Computed values

HSE06 predicts that Cd on Ga's site next to Mn on Ga's site in wurtzite GaN [P63mc] (charge +1, spin 1, about Cs symmetry, nucleus: Ga with 4 N at 1.92 to 2.01 Å, 3.22 Å from the atom with the most spin, mean of 2 alike) (remark: the isotropic part lacks core polarization) has a ⁶⁹Ga isotropic hyperfine coupling of 27.8 MHz and an axial hyperfine coupling constant b of ⁶⁹Ga (with A∥ = a + 2b) of 1.93 MHz.
DD-PBE0 on HSE06 geometries gives a nearest-neighbor Cd<sub>Ga</sub>–v<sub>P</sub> pair in 3C-gallium(III) phosphide (charge +1, spin 1/2, about Cs symmetry, nucleus: Ga with 4 P at 2.36 to 2.39 Å, 3.68 Å from the atom with the most spin, mean of 2 alike, the lower in isotropic coupling's size of 2 such) (remark: this charge is never the stable one; the isotropic part lacks core polarization) a ⁶⁹Ga isotropic hyperfine coupling of 15.2 MHz and an axial hyperfine coupling constant b of ⁶⁹Ga (with A∥ = a + 2b) of 1.96 MHz.
DD-PBE0 on HSE06 geometries gives Sn on Ga's site next to a vacancy of Ga in beta-Ga2O3 [C2/m] (charge 0, spin 1, on the Ga site with 4 O at a mean 1.84 Å and the Ga site with 4 O at a mean 1.84 Å, about C2h symmetry, nucleus: Ga with 4 O at 1.83 to 1.88 Å, 3.27 Å from the atom with the most spin, mean of 4 alike) (remark: the isotropic part lacks core polarization) a ⁶⁹Ga isotropic hyperfine coupling of -1.43 MHz and an axial hyperfine coupling constant b of ⁶⁹Ga (with A∥ = a + 2b) of 0.20 MHz.
HSE06 gives Te on As's site next to a vacancy of Ga in zinc-blende GaAs [F-43m] (charge 0, spin 1, about C3v symmetry, nucleus: Ga with 4 As at 2.45 to 2.48 Å, 2.46 Å from the atom with the most spin, mean of 6 alike) (remark: the ground state is unsure; probably depends on the cell's size; the isotropic part lacks core polarization) a ⁶⁹Ga isotropic hyperfine coupling of -13.0 MHz and an axial hyperfine coupling constant b of ⁶⁹Ga (with A∥ = a + 2b) of 4.08 MHz.